DFT results

crystal & space group & case & method & volume [Å³/atom] \\
\hline
Zr$_3$TlB$_5$ & R$\bar{3}$m, #166 & treated as non-magnetic & r2SCAN meta-GGA & 12.6 \\